DFT results

AlP (F-43m) with Si on 3.12% of the P sites (7.6×10²⁰ cm⁻³), periodic array of neutral dopants, at the undoped r2SCAN lattice, site symmetry -43m, no spin-orbit coupling by r2SCAN (remark: not checked against measurements; another form is close in energy, and other methods may prefer it; its carriers are neither clearly free nor bound; the valence band edge is ill-defined) → shift on doping of the lowest level into which the valence band edge splits (minority spin) -0.246 eV, spectral weight of the lowest level into which the valence band edge splits (minority spin) 43 %, shift on doping of the second-lowest level into which the valence band edge splits (minority spin) 0.358 eV, spectral weight of the second-lowest level into which the valence band edge splits (minority spin) 55 %
InP (F-43m), In vacancy at the P core of the 30° Shockley partial, Burgers vector 1/6⟨112⟩, line along ⟨110⟩, glide plane (111), core structure: glide set, with its core atoms paired along the line, one defect per 16.7 Å of line by HSE06 on r2SCAN geometries (remark: the same calculation in r2SCAN missed its lab check in Si; includes the potential of a charged line, which depends on the cell; a neighbour fills the vacancy at the core or in the bulk) → binding energy to the dislocation (positive if they attract, charge +1) 0.96 eV, binding energy to the dislocation (positive if they attract, charge -3) 1.16 eV
beta-Si₃N₄ (P6₃/m, hexagonal), Si-C pair (Si_N–C_N), -1 charge state, spin-1/2, at N sites with 3 and 3 Si neighbors at average distances of 1.73 and 1.73 Å respectively, near-C1 symmetry by r2SCAN on HSE06 geometries (remark: this charge is never the stable one) → net spin on all the C atoms 0.09 electrons, net spin on all the N atoms 0.27 electrons, net spin on all the Si atoms 0.64 electrons
RhAl (Pm-3m), Pd migration by the vacancy mechanism, on Al's site, paired with a vacancy of Al by PBEsol on r2SCAN geometries (remark: the same calculation in r2SCAN missed its lab check; may not be converged with the cell's size; an upper bound) → activation energy of diffusion at a fixed vacancy concentration 3.15 eV
the aqueous cleavage of the Si-N bond of SiH(OH)2-NHSiH3 (a cluster model of silicon nitride) by HO2⁻ (keeping its O-O bond), 3 further explicit waters, etchant at 1 mol/L, associative path by PBE0-D3(BJ)/SMD//B3LYP-D4 (remark: this method missed its lab check; ωB97M-V's Si-N barriers are far below those from measured etch rates) → Gibbs energy barrier at 25 °C (largest rise from the reactants or any minimum reached first) 39.9 kJ/mol, log10 of the Eyring rate per bond in s⁻¹ (25 °C, 1 mol/L of etchant) 5.8
amorphous multicomponent oxide with In, Ga and Zn cations in a mole ratio of 3:1:1, Ga atom (bonded to 5 O at 1.91 to 1.97 Å), quenched structure 8, no defects by HSE06 on r2SCAN geometries (remark: such values missed their lab check; a learned potential made the glass) → quadrupole coupling C_Q of ⁷¹Ga 20.0 MHz
the aqueous oxidation of the Si-Ge bond of Si(GeH3)(SiH3)(OH)-GeH3 (a cluster model of SiGe) by H2O2, 3 further explicit waters, etchant at 1 mol/L, multistep oxidation by r2SCAN-D4/SMD//B3LYP-D4 (remark: this method missed its lab check; ωB97M-V's barriers for Ge and SiGe are far above those from measured etch rates) → Gibbs energy barrier at 25 °C (largest rise from the reactants or any minimum reached first) 61.2 kJ/mol, log10 of the Eyring rate per bond in s⁻¹ (25 °C, 1 mol/L of etchant) 2.1
4H-SiC, S replacing Si, 4H polytype, charge +2, C3v symmetry, local vibrational mode: the 2nd highest of 3, mostly of atoms other than the defect's S, 2-fold degenerate, in a phonon gap by r2SCAN → share of the mode's kinetic energy (on a C 1.80 Å from the defect's S, the highest in share of 4 such) 0.29, share of the mode's kinetic energy (on a C 1.80 Å from the defect's S, the 2nd highest in share of 4 such) 0.27, share of the mode's kinetic energy (on a C 1.80 Å from the defect's S, the 3rd highest in share of 4 such) 0.14, share of the mode's kinetic energy (on the defect's S) 0.08, share of the mode's kinetic energy (on a C 1.80 Å from the defect's S, the 4th highest in share of 4 such) 0.03
clean cubic TaN(100) in a distorted geometry, surface Ta atom (bonded to 5 N, and to Sn of the adsorbate; 0.6 Å below the adsorbate-free surface's top heavy atom) beside reacted SnCl4 (split into Cl2Sn (on Ta) and 2 × Cl (on Ta)), coverage 0.65 × 10¹⁴ cm⁻² by PBEsol ΔSCF on r2SCAN+rVV10 geometries (remark: its lab check passed, but had no case like this; the thin slab distorts; the surface is metastable, as it has a lower form; the slab is probably too thin, so it may be 0.4 eV off; its calibration, in a metal, may not carry over; other products may be lower) → core-level Ta 4f7/2 binding energy (from the Fermi level, calibrated to one measured line) 23.30 eV
an extra Ca atom in amorphous Ga2O3, charge +2, Fermi level at mid-gap, mean over cells' lowest sites by DD-PBE0 on r2SCAN geometries (remark: not checked against measurements; a learned potential made the glass) → solution energy (against a free Ca atom) -7.98 eV
near-interface Si dangling bond with three O neighbours in SiO₂/Si(111) (model 2), 1.2 Å into the amorphous SiO2 from interface 1, total charge 0, reaction: Si• + H2 → Si-H + H by HSE06 + transition-state theory with a kT/h prefactor (remark: one path at one site in one model; this method missed its lab check) → log10 of the zero-point-corrected forward rate per second (at 125 °C) 8.9, log10 of the zero-point-corrected forward rate per second (at 400 °C) 10.8
alpha-Al₂O₃ (R3̄c, rhombohedral), vanadium replacing Al, overall spin moment 1 μB when the defect charge is +1, 2 μB when it is 0 by r2SCAN + one-dimensional multiphonon theory with HSE06 coupling (remark: from an extrapolated curve; depends on where the coupling is taken; such values missed their lab check badly, and real capture can be far faster) → direct multiphonon capture cross-section at 300 K (hole capture at charge 0) 3.2e-18 cm²
silylated SiO₂ (α-cristobalite, (101) face) with 2.4 –OSi(CH₃)₃ and 2.4 residual OH per nm², Hf atom (in a molecule with no bond to the surface; bonded to O and 11 C) of intact adsorbed Hf(MeCp)2Me(OMe), coverage 0.61 × 10¹⁴ cm⁻² by r2SCAN on r2SCAN+rVV10 geometries (remark: one of several forms of this termination) → Bader charge of Hf (ground state) 2.20 e, Bader charge of Hf (with the core hole, counting its charge) 2.12 e, adsorbate's gain of Bader electrons with the core hole (which overstates the charge transfer) 0.05
cubic Y2O3 (Ia-3), Ni migration by the interstitial mechanism, path: the lowest for long-range travel, charge +2 by PBEsol (remark: the supercell may bias an open shell's anisotropy; not checked against measurements) → slope of the migration barrier with tensile biaxial strain in the (001) plane (minimum over orientations) -47 meV/%, slope of the migration barrier with tensile biaxial strain in the (001) plane (maximum over orientations) 13 meV/%, slope of the migration barrier with tensile strain under uniaxial stress along [110] (minimum over orientations) -58 meV/%, slope of the migration barrier with tensile strain under uniaxial stress along [110] (maximum over orientations) 58 meV/%
ZrO₂ on Al₂O₃ (both amorphous), Zr atom (bonded to 4 O at 1.94 to 2.01 Å; 2.4 Å from the defect's centre; 1.1 Å into the amorphous ZrO2 from the interface) at an O vacancy (charge +2; 1.1 Å into the amorphous Al2O3 from the interface) in a stack by r2SCAN ΔSCF on HSE06 geometries (remark: atoms' shifts narrowly missed their lab check; one small model of the interface) → core-level Zr 3d binding-energy shift (relative to the same atom without the defect) 0.59 eV
reactant complex of the gas-phase oxidative addition Rh(Me-amd)(CO)₂ + SiH₂Cl₂ → RhH(Me-amd)(SiHCl₂)(CO)₂, singlet; Me-amd: N,N'-dimethylacetamidinate by ωB97X-D3(BJ) → entropy at 298 K and 1 bar relative to the separated reactants -168.0 J/(mol K), total Hirshfeld charge on the first reactant's atoms 0.13 e